Simulation summary

AgAlO2 [P63/mmc], Al vacancy | r2SCAN with HSE06 band edges (remark: further charges may be stable) | (3-/2-) triple acceptor level above the valence band: 1.53 eV | (3-/2-) triple acceptor level below the conduction band: 1.32 eV
TaC [Fm-3m, cubic], vacancy-assisted diffusion of substitutional germanium on tantalum sites, rock-salt | DFT (r2SCAN) (remark: The lowest form has the vacancy as far from the guest as the definition allows, so they may repel, and be kept together only by the definition) | 3D migration barrier: 4.36 eV | energy of the highest saddle point for an impurity jump: 1.27 eV
brannerite-type ZnV2O6 [C2/m], Cl on O's site, site 4i at 0.35 0 0.89 | hybrid DFT (HSE06) | zero-phonon energy for hole capture at a centre of charge 0: 2.11 eV | Franck–Condon relaxation energy on hole trapping by the 0 charge state: 0.84 eV | mean phonon energy of the q → q + 1 hole-capture transition with q = 0: 87 meV | Huang–Rhys factor S (lower bound, hole capture, q = 0): 9.7 | classical barrier for nonradiative hole capture in charge state 0: 0.47 eV | emission peak energy for radiative hole capture in charge state 0: 1.27 eV
LaInPO [R-3m, rhombohedral], (01-15) surface plane, terminated by O over In | DFT (r2SCAN) | surface energy γ: 0.62 J/m2
BaTe2 [Pnma], (210) surface, ending in Ba over 2 Te, from the bulk band edges | hybrid DFT (HSE06) | EA: 3.43 eV
weberite-type Ag2Te2O7, (011) surface plane, terminated by O over 2 O | DFT (r2SCAN) | E_vac − E_F: 6.03 eV
Ni3Sn(PO4)4 [Pm], (001) surface, ending in O over P, O, 2 O and Ni, from the bulk band edges | DFT (r2SCAN) (remark: The electron affinity lies outside the usual range, so it may be wrong) | ionization energy: 9.62 eV
Tl2Pb(SeO4)2 [R-3m, rhombohedral], (11-20) surface plane, terminated by 2 O over Tl2PbSe2O4, from the bulk band edges | r2SCAN+rVV10 | ionization energy: 7.18 eV